DFT results

Compound  Space group  Functional  Bulk modulus B<sub>0</sub> [GPa]
intermetallic YRu  #166  DFT (PBEsol)  108